Computed values

With HSE, we obtain for the adjacent Nb_Mo–C_S complex in free-standing monolayer 2H-MoS2 (remark: such sites, shapes and spins missed their lab check) a Nb Bader charge, charge state -1 of 1.74 e, a shortest C–Mo interatomic distance at charge -1 of 2.00 Å, a C Bader charge, charge state -1 of -0.93 e, a total magnetic moment (spin only) in charge state -2 of 1 Bohr magnetons, a shortest Nb–C interatomic distance at charge -2 of 2.09 Å and a Nb Bader charge, charge state -2 of 1.74 e.